Simulation summary

With DFT-HSE06, we obtain for a neutral silicon vacancy defect in Pd8Si2S in P-1 (33-atom host supercell, chemical potentials taken from the elemental phases) (remark: doubtful: it includes the strain energy of another functional's geometry) a defect formation energy of 3.03 eV.